Compound  Case  Method  Remark  Result
perovskite SrZrO₃ with 6 Sr replaced by Ba in a supercell of 8 formula units  stress-free P21/m structure, one SQS configuration  r2SCAN+rVV10  not checked against measurements; its symmetry isn't settled  average Ba–ligand bond length 2.917 Å; shortest Ba–X bond (X = any bonded atom) 2.754 Å; effective CN of Ba atoms 11.0; maximum deviation of barium from its ideal crystallographic position 0.03 Å; average Sr–ligand bond length 2.850 Å; shortest Sr–X bond (X = any bonded atom) 2.681 Å
perovskite modification of BaZrO₃  coherently strained (111) film, biaxial ε∥ = -2%, P1̄ symmetry  r2SCAN+rVV10  not checked against measurements; its symmetry isn't settled  average Ba–ligand bond length 2.920 Å; shortest Ba–X bond (X = any bonded atom) 2.805 Å; effective CN of Ba atoms 11.5; maximum deviation of barium from its ideal crystallographic position 0.01 Å; average Zr–ligand bond length 2.085 Å; shortest Zr–X bond (X = any bonded atom) 2.082 Å
perovskite SrTiO₃ with 1 Sr replaced by Ba in a supercell of 4 formula units  (001) layer, in-plane strain εxx = εyy = 0%, Pm space group  r2SCAN+rVV10  not checked against measurements; for one orientation of the dopants  average Ba–ligand bond length 2.796 Å; shortest Ba–X bond (X = any bonded atom) 2.738 Å; effective CN of Ba atoms 12.0; maximum deviation of barium from its ideal crystallographic position 0.05 Å; average Sr–ligand bond length 2.763 Å; shortest Sr–X bond (X = any bonded atom) 2.690 Å
perovskite BaTiO3 with 4 Zr for Ti in 8 formula units  one quasi-random cell, stress-free, space group Cc  r2SCAN+rVV10  not checked against measurements  average Ba–ligand bond length 2.900 Å; shortest Ba–X bond (X = any bonded atom) 2.811 Å; effective CN of Ba atoms 11.9; maximum deviation of barium from its ideal crystallographic position 0.10 Å; average Ti–ligand bond length 1.944 Å; shortest Ti–X bond (X = any bonded atom) 1.825 Å
perovskite BaTiO₃ with 1 N and 1 F both substituting for O per 8 formula units  lowest-energy configuration in the search, zero-stress geometry, symmetry Cm  r2SCAN+rVV10  not checked against measurements  average Ba–ligand bond length 2.834 Å; shortest Ba–X bond (X = any bonded atom) 2.746 Å; effective CN of Ba atoms 11.9; maximum deviation of barium from its ideal crystallographic position 0.11 Å; average Ti–ligand bond length 1.957 Å; shortest Ti–X bond (X = any bonded atom) 1.836 Å
perovskite modification of BaTiO₃  coherently strained (001) film, biaxial ε∥ = -3%, P4mm symmetry  r2SCAN+rVV10  not checked against measurements  average Ba–ligand bond length 2.810 Å; shortest Ba–X bond (X = any bonded atom) 2.755 Å; effective CN of Ba atoms 11.6; maximum deviation of barium from its ideal crystallographic position 0.15 Å; average Ti–ligand bond length 1.923 Å; shortest Ti–X bond (X = any bonded atom) 1.816 Å
perovskite modification of BaSnO₃  coherently strained (001) film, biaxial ε∥ = -2%, I4/mcm symmetry  r2SCAN+rVV10  not checked against measurements  average Ba–ligand bond length 2.883 Å; shortest Ba–X bond (X = any bonded atom) 2.846 Å; effective CN of Ba atoms 11.9; maximum deviation of barium from its ideal crystallographic position 0.00 Å; average Sn–ligand bond length 2.041 Å; shortest Sn–X bond (X = any bonded atom) 2.021 Å